Sc₃GaAlN₅ (space group I4mm)
functional: PET-OMat-S (machine-learned potential)
minimum optical phonon frequency ω_min at the Γ point (imaginary modes negative): 59.79 1/cm

Sn2O3 (space group P21/c), -2.25% biaxial strain in the (001) plane
functional: PBEsol
minimum optical phonon frequency ω_min at the Γ point (imaginary modes negative): 63.24 1/cm
average ε_∞: 6.731
static refractive index n(0) averaged over directions: 2.594

CaC₄O₄ (space group I4₁/amd)
functional: r2SCAN+D3(BJ)
minimum optical phonon frequency ω_min at the Γ point (imaginary modes negative): 56.37 1/cm
average ε_∞: 2.812
static refractive index n(0) averaged over directions: 1.677
optical birefringence (extraordinary minus ordinary): 0.356

L12 Mn3Ge (space group Pm-3m), -2% biaxial strain in the (001) plane
functional: HSE06
remark: doubtful
minimum optical phonon frequency ω_min at the Γ point (imaginary modes negative): 148.6 1/cm